| crystal | space group | system | theory | remark | result |
|---|---|---|---|---|---|
| MnMgRbCl6 (1 0 0) surface | No. 5 | slab thickness = 13.0 Å | r²SCAN+rVV10 | - | surface energy per unit area 0.2 J/m² |
| AgAuK2O4 (0 1 0) surface | No. 38 | slab thickness = 8.6 Å | HSEsol | - | theoretical energy gap 1.9 eV |
| ZnAl5Fe8Ge2 | No. 107 | dopants on mutually distant sites | r2SCAN | - | density of states within about 0.4 eV of the Fermi energy 0.635 states/eV per atom; spin polarisation of the electronic states near the Fermi level -17.23 %; total spin magnetic moment of the cell 18.36 μB; largest atomic spin magnetic moment 2.639 μB |
| ordered Cd0.75Hg0.25S | No. 1 | neutral vacant Cd site (Va(Cd)) (site 4 of 6), cell size N_atoms = 32 | r2SCAN | - | mean outward relaxation of the nearest neighbours around the defect -0.089 Å; largest displacement magnitude among host-lattice atoms 0.173 Å |
| GaZr2Sb3 | No. 115 | - | r2SCAN | - | a-axis length 3.929 Å; lattice parameter c 8.781 Å |
| Pd5S2 | No. 2 | neutral vacant Pd site (Va(Pd)) (3-fold site), supercell size: 28 atoms, chemical potential limit: S-rich | MACE-MPA-0 (machine-learned potential) | - | formation energy 0.1 eV |
| Y5InAl4 | P4/mmm | (110) surface, 10.1 Å film | r2SCAN | - | surface energy per unit area 1.1 J/m² |
| ordered Hf0.75Ti0.25Se2 | No. 164 | neutral Ti self-interstitial (Ti(i)), cell size N_atoms = 36 | r²SCAN+D3(BJ) | - | theoretical energy of the lowest unoccupied state relative to the highest occupied state 0.000 eV |
| AuAgBa2As2 (11-20) surface | No. 187 | slab thickness = 6.8 Å | r²SCAN+SOC | doubtful: it includes the strain energy of another functional's geometry | surface energy per unit area 0.8 J/m² |
| Sn2Pb2MgS5 (11-20) surface | No. 160 | slab thickness = 8.0 Å | r²SCAN+SOC | - | electron affinity (EA) 3.4 eV |
| Sc6SiTe5 | C2/m | - | r2SCAN | - | minimum distance between any two atoms 2.621 Å |
| Sc4Ge2N | I4/mmm | C substituting for N, 1 in 5 | r²SCAN+SOC | doubtful: it includes the strain energy of another functional's geometry | substitution energy 2.2 eV |
| InSbSe3 | - | Pb substitutional on In (Pb(In)) in a sheet, 14.3% Pb-doped | r2SCAN | - | geometric thickness (center to center of the outermost atoms) 6.689 Å; average bond length at the dopant site (6 nearest neighbors) 2.975 Å; change in the in-plane area per atom 1.048 % |
| AlFeBi2O6 | No. 148 | neutral vacant Bi site (Va(Bi)), supercell size: 40 atoms, reference: pure elements | r²SCAN+rVV10 | not the ground state | formation energy 4.8 eV |
| Li2H6PtO6 | No. 147 | sheet, layer number N = 1 | HSE06+D3 | - | energy of cleavage 0.7 J/m² |
| Zr2Hf2CN | No. 5 | - | SCAN | - | density of states within about 0.4 eV of the Fermi energy 0.472 states/eV per atom |